formula  system  theory  remark  spin population summed over all Cu atoms [electrons]  spin population summed over all O atoms [electrons]  spin population summed over all Zn atoms [electrons]
B4 ZnO  Cu on the Zn site paired with a vacant O site, charge state 0, total spin 1/2, point group approx. Cs  DFT-HSE06  this charge is never the stable one  0.78  0.22  0.00